Computed values

[SCAN] ZnSn2TeO8 [C2/m]: energy of formation = -1.5 eV per atom
[perturbation theory (r2SCAN)] BaMg2Sb2 [P-3m1], temperature: 300, bands: hse06, carriers: electrons, doping: 19: electronic permittivity, as AMSET was given it = 8.8
[DFT-HSE06] NaCuO2 [Amm2], temperature: 300: lattice thermal conductivity in its best direction at 300 K by the Boltzmann equation in HSE06 = 36.92 W/(m K), mean lattice thermal conductivity with one isotope of each element at 300 K by the Boltzmann equation in HSE06 = 15.79 W/(m K), share of the heat-carrying phonons' scattering that is by four-phonon collisions at 300 K by the Boltzmann equation in HSE06 = 13.9 %, free path beyond which half of the heat is carried at 300 K by the Boltzmann equation in HSE06 = 15.7 nm, lattice thermal conductivity along a at 300 K by the Boltzmann equation in HSE06 = 5.84 W/(m K), lattice thermal conductivity along b at 300 K by the Boltzmann equation in HSE06 = 36.92 W/(m K)
[DFT-r2SCAN] LiMgGa10O16 [C2221]: bulk modulus = 192 GPa
[Boltzmann equation in PET-MAD, on a structure that the potential relaxed and DFT didn't, with Pt's mass set to 58.9] CuPt2RhO6 [C2/m], temperature: 300, mass of: Pt, mass: 58.9: mean lattice thermal conductivity at 300 K by the Boltzmann equation in a learned potential, with one element's mass changed = 38.29 W/(m K), lattice thermal conductivity in its best direction at 300 K by the Boltzmann equation in a learned potential, with one element's mass changed = 51.98 W/(m K), lattice thermal conductivity in its worst direction at 300 K by the Boltzmann equation in a learned potential, with one element's mass changed = 19.98 W/(m K), ratio of the best direction's lattice thermal conductivity to the worst's at 300 K by the Boltzmann equation in a learned potential, with one element's mass changed = 2.60, mean lattice thermal conductivity with one isotope of each element at 300 K by the Boltzmann equation in a learned potential, with one element's mass changed = 39.00 W/(m K), mean width of the phonons, as a share of their frequency, at 300 K by the Boltzmann equation in a learned potential, with one element's mass changed = 0.46 %
[DFT-HSE06] ordered CsCdIn0.5Al0.5Te3 [C2/c]: calculated least direct gap = 2.26 eV, density = 4.81 g/cm³
[DFT-HSE06] ZnBiAs [P41212]: calculated band gap = 0.7 eV
[ensemble Monte Carlo (on r2SCAN's valleys corrected by HSE06)] ordered Hg0.25Cd0.75S [P-43m]: mean velocity of electrons over their first 50 nm at 100 kV/cm = 2.73 10⁷ cm/s, drift velocity of electrons at 100 kV/cm = 1.43 10⁷ cm/s
[r2SCAN+rVV10] Ba3AlSb3 [Cmce]: shear modulus = 18 GPa, Young's modulus = 45 GPa
[r2SCAN+rVV10] BaBe2As2 [I4/mmm]: net moment = 0.0 μB per atom
[DFT-r2SCAN] SrSbO3 [R-3]: volume = 14 Å³ per atom
[r2SCAN+rVV10] InGa2N3 [Pna21]: lattice thermal conductivity along a at 300 K by the Boltzmann equation in r2SCAN = 57.15 W/(m K), lattice thermal conductivity along b at 300 K by the Boltzmann equation in r2SCAN = 55.83 W/(m K), lattice thermal conductivity along c at 300 K by the Boltzmann equation in r2SCAN = 68.28 W/(m K), free path beyond which half of the heat is carried at 300 K by the Boltzmann equation in r2SCAN = 344.6 nm, mean lattice thermal conductivity with one isotope of each element at 300 K by the Boltzmann equation in r2SCAN = 65.06 W/(m K), share of the heat-carrying phonons' scattering that is by four-phonon collisions at 300 K by the Boltzmann equation in r2SCAN = 3.4 %
[r2SCAN+U] FeAlF5 [Immm]: lowest optical vibration at Γ = 26 cm⁻¹
[DFT-HSE06] ZnBe2Te3 [Cc]: complexity factor of the electrons in HSE06 = 3.8, electron mass in HSE06, in the lightest direction = 0.28 mₑ, electron mass in HSE06, in the heaviest direction = 1.18 mₑ, least vertical distance from the electrons' band to the next, near its edge, in HSE06 = 0.27 eV, assured complexity factor of the electrons in HSE06 = 3.3, assured density-of-states mass of the electrons in HSE06 = 0.88 mₑ
[DFT-r2SCAN] Y7In3N2 [Cmmm]: energy of formation = -1.0 eV per atom
[DFT-r2SCAN] LiGa3N3H [P3m1], temperature: 300: lattice thermal conductivity in its best direction at 300 K by the Boltzmann equation in r2SCAN = 27.37 W/(m K), mean lattice thermal conductivity with one isotope of each element at 300 K by the Boltzmann equation in r2SCAN = 20.52 W/(m K), share of the heat-carrying phonons' scattering that is by four-phonon collisions at 300 K by the Boltzmann equation in r2SCAN = 11.7 %, free path beyond which half of the heat is carried at 300 K by the Boltzmann equation in r2SCAN = 52.2 nm, lattice thermal conductivity along a at 300 K by the Boltzmann equation in r2SCAN = 27.37 W/(m K), lattice thermal conductivity along b at 300 K by the Boltzmann equation in r2SCAN = 27.37 W/(m K)